{"formula": "ScNi₃Os₃P₄", "sg": "P6̄", "case": "(202̄1) surface plane", "xc": "PET-MAD", "transition-state energy for splitting CO by a learned potential, which relaxed the structures [eV]": -0.15, "adsorption energy of whole CO by a learned potential, which relaxed the structures [eV]": -2.94, "energy of CO's fragments side by side by a learned potential, which relaxed the structures [eV]": -1.89}